DFT results

C14H24CoN2O15As4 [No. 15], in the unit cell of C14H24CoN2O15P4 / SCAN0 (remark: doubtful: the run may have ended in a false, metastable or unconverged electronic or spin state) / calculated band gap: 4.55 eV
Ta6W5Al [Immm] / r²SCAN / bulk modulus: 240 GPa
Zn2Sb2O7 [No. 12], +2.4% [001] uniaxial strain / r²SCAN / mean electron effective mass: 0.29 electron masses
Cd2Hg3Se2TeS2 [Pm], at 4.5 GPa / Stillinger-Weber (force field) / volume: 25.8 Å³ per atom
AuPt2Ni2Sc [No. 44], (001) in-plane biaxial strain of +1.6% / PET-MAD-S 1.6 (machine-learned potential) / volume: 15.3 Å³ per atom
CoPt4Zn [P4/mmm] / vdW-DF2 / density of states within about 0.2 eV of the Fermi level: 0.718 states/eV per atom / spin polarisation near the Fermi level: -39.84 % / largest spin moment on one atom: 1.900 μB
MnNaCs2ClF5 [No. 107] / optB88-vdW / largest spin moment on one atom: 3.570 μB
PtNi2 [P-3m1], on the lattice of CoNi2 / BEEF-vdW / net magnetic moment: 0.50 μB per atom
Cd2Cu2PAs [P-6m2], on the lattice of Ca2Cu2PAs / GGA-PBEsol / reflectance at 589 nm: 59.49 % / refractive index at 589 nm: 2.796 / extinction coefficient at 589 nm: 3.633 / refractive index at 193 nm: 0.916 / extinction coefficient at 193 nm: 2.111
BaCrPO6 [P312] / PBEsol+SOC / net magnetic moment: 0.11 μB per atom
pyrite-type GeN2 [Pa-3] / PBEsol+D3(BJ) (remark: doubtful) / hole mass (harmonic mean over directions): 0.468 m_e
CS2 (carbon disulfide) [No. 64], at 2 GPa / r²SCAN+rVV10 / hole mass (harmonic mean over directions): 0.800 m_e
CdAt2 [No. 122] / r²SCAN / mean electron effective mass: 0.22 electron masses
scheelite-type BaWO4 [I41/a], started as I41/a / DFT-LDA (remark: doubtful: it includes the strain energy of another functional's geometry) / formation energy: -2.95 eV per atom [measured: formation enthalpy -1703 kJ/mol, or -2.942 eV/atom (298 K)]
RhCo7 [No. 44] / GGA-PBEsol / spin polarisation near the Fermi level: -40.86 % / largest spin moment on one atom: 1.727 μB
PbGe2SSe2 [No. 156] / GGA-PBEsol / formation energy: -0.33 eV per atom